Compound  Space group  Case  Theory  Remark  Electron affinity χ [eV]  observed
ZnNaP  P4/nmm  (100) surface, d_slab = 12.0 Å  HSEsol  -  2.7  -
CaMgCl4  P2/m  two-dimensional crystal, 2-layer stack  LDA  -  3.2  -
TaLaBa2O6  C2/m  (010) surface, d_slab = 6.1 Å  HSE06@PBE  -  2.0  -
As2Se3  R-3m  two-dimensional crystal, 1-layer  r²SCAN+rVV10  -  4.5  -
SnSiO4  Cmmm  (010) surface, 12.9 Å film  HSE06@PBE  -  5.3  -
corundum-type In2O3  -  (0001) surface, d_slab = 12.1 Å  PBEsol  -  5.1  In2O3 (Ia-3): electron affinity = 4.3 eV
Tl2Ti2AsPSe10  Cm  sheet, 1 layer  r²SCAN+rVV10  -  4.8  -
MgPbO2  P4mm  sheet, 2 layers  HSE06@PBE  doubtful  1.8  -
Al2O3  P3121  (0001) surface, 8.3 Å film  r²SCAN  -  3.1  Al2O3 (phase not stated): electron affinity = 1.92 eV
ordered Mg0.8Zn0.2O  C2/m  (110) surface, d_slab = 11.3 Å  PBEsol  -  3.3  -
hexagonal CdS  -  (11-20) surface, d_slab = 8.3 Å  HSE06@PBE  -  4.0  CdS (P63mc): electron affinity = 4.5 eV (approximate value)
anhydrite-type NaO4Cl  -  (001) surface, d_slab = 7.1 Å  PBEsol  -  2.1  -
Be3MgO4  P3m1  (11-20) surface, d_slab = 5.7 Å  HSE06@PBE  -  1.8  -
Hf3SSe5  Cm  two-dimensional crystal, 1-layer  PBE+D3(BJ)  -  5.0  -
Ga2NAs  R3m  (11-20) surface, d_slab = 7.2 Å  PBE+D3(BJ)  -  3.9  -
GaInS3  R3c  (11-20) surface, d_slab = 12.9 Å  HSE06  -  4.5  -